Calculated properties

1. monoclinic HfO2 (P21/c), As on O's site, threefold O site, charge +5, As relaxed off the site, like an interstitial beside a vacancy: DFT (r2SCAN) displacement of As from the lattice site 1.87 Å